Simulation summary

| Compound | Case | Functional | Remark | Result |
|---|---|---|---|---|
| thermal atomic layer deposition of Al3Ta from sequential pulses of TaI5 and AlH3(N(CH3)3) on the Al-terminated Al3Ta(110) surface | doses: 10 Pa for 2 s then 100 Pa for 10 s, with 5 s purges | a mean-field microkinetic model on rev-vdW-DF2 (worse than guessing on published processes) | this model missed its lab check; growth from the precursor alone may be false; some by-products' volatility is assumed; whether it grows is reversed if a metal atom can join or leave the film with one halogen; saturation is unsure, as dense layers rebuild the surface; by-products leave only because the model's crowding weakens their binding; the cycles deposit an excess of the co-reactant's metal, off the film's composition; the co-reactant alone keeps depositing its own metal; the outcome rests on a by-product's vapour pressure, which is very unsure | net growth per cycle (GPC) of Al at 200 °C 800 atoms/nm²; net growth per cycle (GPC) of Ta at 200 °C 1.3 atoms/nm² |
| wurtzite AlN, 180° DW, (21-30) wall plane, V_Al at the wall | an IDB* with a kink every 2½ cells, whose step moves those kinks, charge -3, one defect per 82 Å² of wall | r2SCAN+rVV10 | not checked against measurements; a lower path may be missing; uncorrected for its images' field, which can attract the wall | barrier to the wall stepping through the defect in the more favorable direction 0.269 eV; migration barrier for the domain-wall step through the defect, harder direction 0.280 eV; overall barrier to wall passage through the defect, lower-barrier direction 1.636 eV; overall energy barrier for the domain wall to pass the defect, harder direction 1.839 eV |
| Σ57 (871)[-111] symmetric tilt grain boundary in fcc Rh | - | RPBE | the same calculation in r2SCAN missed its lab check; a lower structure may exist; may depend on the cell's size | grain boundary energy 1.156 J/m^2 |
| o-Hf0.5Zr0.5O2 (Pca2₁, polar) | (001) film at -1% biaxial strain, one quasi-random Hf16Zr16O64 cell, single domain, axis 1 the long one and 3 along the polarization as counted from fluorite | DFT-LDA | not checked against measurements | elastic stiffness coefficient c11 (Voigt notation) 451 GPa; elastic stiffness coefficient c22 (Voigt notation) 412 GPa; elastic stiffness coefficient c33 (Voigt notation) 407 GPa; elastic stiffness coefficient c23 (Voigt notation) 147 GPa; elastic stiffness coefficient c13 (Voigt notation) 146 GPa; elastic stiffness coefficient c12 (Voigt notation) 195 GPa |
| amorphous Ga-Zn mixed oxide with a molar Ga-to-Zn ratio of 2:1 | Ga atom (neighbours O at 1.81, 1.87, 1.99 and 2.02 Å; nearest metal Ga at 3.05 Å; 1.84 Å from the defect) at an O vacancy (charge +1; the missing O was bonded to 3 Ga; nearest metals Ga at 1.8 Å, Ga at 1.8 Å, Ga at 2.6 Å, Ga at 3.5 Å and Ga at 3.5 Å) | HSE06 on r2SCAN geometries | a learned potential made the glass; this form is never the stable one in HSE06 | s-orbital spin population in the atom's PAW sphere 0.013 electrons; l = 1 projected spin population in the atom's PAW augmentation sphere 0.020 electrons; d spin density integrated over the atom's PAW sphere 0.007 electrons |
| detachment of CO from surface-bound Ru(CO), with both CO and Ru staying adsorbed, on Ru(0001) | - | rev-vdW-DF2 | this method missed its lab check | activation energy from the adsorbed reactant 0.27 eV |
| gaseous 2-C4F8 | name: (E)-octafluoro-2-butene | ωB97M-V//ωB97X-D3(BJ) | the ion is twisted about the double bond | carbon 2p content of the orbital containing the added electron in the relaxed negative ion 69 %; fluorine 2p content of the orbital containing the added electron in the relaxed negative ion 20 %; carbon 2s content of the orbital containing the added electron in the relaxed negative ion 5 %; rms radius of the added electron's orbital at the anion equilibrium geometry 1.6 Å |
| layer of O adatoms on the Si-terminated (112) surface of tetragonal WSi2 | 1.24 nm² cell | RPBE//rev-vdW-DF2 | not checked against measurements; lies above a mixture of thinner and denser layers in rev-vdW-DF2 | E_f per adsorbate at 2.4 nm⁻² (average, referenced to O2(g)) -3.01 eV; E_f per adsorbate at 4.8 nm⁻² (average, referenced to O2(g)) -3.10 eV |